First-principles data

crystal & system & method & remark & restoring force on the fluorine atom at t = 5.58 fs [eV/Å] & restoring force on the fluorine atom at t = 11.57 fs [eV/Å] & restoring force on the fluorine atom at t = 17.05 fs [eV/Å] & restoring force on the fluorine atom at t = 24.31 fs [eV/Å] & restoring force on the fluorine atom at t = 32.37 fs [eV/Å] & restoring force on the fluorine atom at t = 41.22 fs [eV/Å] \\
\hline
initially bare amorphous HfO2, then modified (O replaced by 2 F: 0.8 per nm²) & recoil ejection of F from the surface, kick along the outward normal to the F atom, which has 2 F-Hf bonds to the surface and lies 0.57 Å below the highest atom, 1.19 nm² cell at 0 K, one trajectory after a recoil of 9.467 eV & r2SCAN molecular dynamics & the fragment may still share charge with the slab where its flight was stopped; a learned potential made the glass & 2.57 & 2.93 & 2.63 & 2.12 & 1.61 & 1.13 \\